We ran harmonic transition-state theory on r2SCAN+rVV10//rev-vdW-DF2 on NbCl* dissociation to Nb* and Cl* on the Si-terminated NbSi2(10-12) surface (remark: the same calculation in rev-vdW-DF2 missed its lab check on barriers) and found that its log10 of the forward rate coefficient in s⁻¹ at 200 °C is -1.5, its log10 of the forward rate coefficient in s⁻¹ at 300 °C is 0.9 and its log10 of the forward rate coefficient in s⁻¹ at 400 °C is 2.6.
We ran harmonic transition-state theory on optB88-vdW//rev-vdW-DF2 on the elementary step cyclo[CH2CH2CH2CHCH]_ads → cyclo[CH2CH2CHCHCH]_ads + H_ads at the Si-terminated CoSi2(111) surface (remark: the same calculation in rev-vdW-DF2 missed its lab check on barriers) and found that its log10 of the forward rate coefficient in s⁻¹ at 200 °C is 7.1, its log10 of the forward rate coefficient in s⁻¹ at 300 °C is 8.2, its log10 of the forward rate coefficient in s⁻¹ at 400 °C is 9.1, its log10 of the reverse rate constant in s⁻¹ at 300 °C, per site at unit coverages is 8.8 and its common logarithm of the reaction probability per molecule striking the surface from the gas at 300 °C is -3.7.
We ran harmonic transition-state theory on optB88-vdW//rev-vdW-DF2 on Al–CH3CH(CH2)CH3 bond cleavage in Al(CH3CH(CH2)CH3)(Cp)* to give Al(Cp)* and CH3CH(CH2)CH3* on the Al/Ir-terminated (110) surface of IrAl (remark: the same calculation in rev-vdW-DF2 missed its lab check on barriers; no saddle, as the path falls straight to the products) and found that its log10 of the forward rate coefficient in s⁻¹ at 200 °C is 2.0, its log10 of the forward rate coefficient in s⁻¹ at 300 °C is 4.1, its log10 of the forward rate coefficient in s⁻¹ at 400 °C is 5.5 and its log10 of the reverse rate constant in s⁻¹ at 300 °C, per site at unit coverages is 4.1.
We ran harmonic transition-state theory on rev-vdW-DF2 on the surface reaction POF3_ads → PF3_ads + O_ads on single-crystal Rh(111) (remark: this method missed its lab check on barriers) and found that its log10 of the forward rate coefficient in s⁻¹ at 200 °C is 11.9, its log10 of the forward rate coefficient in s⁻¹ at 300 °C is 12.1, its log10 of the forward rate coefficient in s⁻¹ at 400 °C is 12.3, its log10 of the reverse rate constant in s⁻¹ at 300 °C, per site at unit coverages is 4.9 and its common logarithm of the reaction probability per molecule striking the surface from the gas at 300 °C is -0.7.
We ran harmonic transition-state theory on optB88-vdW//rev-vdW-DF2 on CHC(O)CHCO* → OCCHCO* + CH* on Co(0001) (remark: the same calculation in rev-vdW-DF2 missed its lab check on barriers) and found that its log10 of the forward rate coefficient in s⁻¹ at 200 °C is 9.4, its log10 of the forward rate coefficient in s⁻¹ at 300 °C is 10.1, its log10 of the forward rate coefficient in s⁻¹ at 400 °C is 10.5 and its log10 of the reverse rate constant in s⁻¹ at 300 °C, per site at unit coverages is 6.3.
We ran harmonic transition-state theory on RPBE//rev-vdW-DF2 on IrH(PF3)4* ⟶ Ir(PF3)4* + H* at the Si-terminated (011) facet of IrSi (lattice constants b < a < c) (remark: the barrier may be too low, as DFT didn't follow the whole path; the reactant is unbound in this method, so this means little) and found that its log10 of the forward rate coefficient in s⁻¹ at 200 °C is 7.7, its log10 of the forward rate coefficient in s⁻¹ at 300 °C is 8.6 and its log10 of the forward rate coefficient in s⁻¹ at 400 °C is 9.2.
We ran harmonic transition-state theory on optB88-vdW//rev-vdW-DF2 on the surface reaction cyclo[CH2CH2CH2CHCHCH](ads) → chd(ads) + H(ads) on Mo(111) (chd: 1,3-cyclohexadiene) (remark: the same calculation in rev-vdW-DF2 missed its lab check on barriers) and found that its log10 of the forward rate coefficient in s⁻¹ at 200 °C is 11.5, its log10 of the forward rate coefficient in s⁻¹ at 300 °C is 11.8, its log10 of the forward rate coefficient in s⁻¹ at 400 °C is 12.0 and its log10 of the reverse rate constant in s⁻¹ at 300 °C, per site at unit coverages is 7.2.
When the reaction Ti(N(CH3)2)Cl2* → TiCl2* + N(CH3)2* on Si/Ti-terminated C54-TiSi2(131) (axes a < b < c) is calculated with harmonic transition-state theory on optB88-vdW//rev-vdW-DF2 (remark: the same calculation in rev-vdW-DF2 missed its lab check on barriers), the log10 of the forward rate coefficient in s⁻¹ at 200 °C is -0.5, the log10 of the forward rate coefficient in s⁻¹ at 300 °C is 1.7, the log10 of the forward rate coefficient in s⁻¹ at 400 °C is 3.1 and the log10 of the reverse rate constant in s⁻¹ at 300 °C, per site at unit coverages is 2.6.